According to r2SCAN, an O atom (bonded to 2 In and 1 Zn at 1.93 to 2.06 Å) in amorphous InGaZnO4 of low density (4.75 g/cm³) (defect-free, quenched sample 4) (remark: such values missed their lab check; a learned potential made the glass) has a C_Q(¹⁷O) of 5.65 MHz and a quadrupolar asymmetry of 0.46.